Simulation summary

(101) face of α-cristobalite (SiO2) bearing 4.9 single silanols (≡Si–OH) per square nanometre, reaction O-SnCl3* + H2O → O-SnCl2(OH)* + HCl (co-reactant's ligand exchange; following O-H* + SnCl4 → O-SnCl3* + HCl; the grafted Sn is bonded to one O of the surface), cell area 1.63 nm² | transition-state theory on HSE06-D3(BJ)//r2SCAN+rVV10 with a ωB97M-V cluster correction (remark: r2SCAN+rVV10 missed its lab check on barriers; the products lie above the transition state) | base-10 log of the elementary-step rate constant, in s⁻¹, from the adsorbed initial state at 400 °C 5.0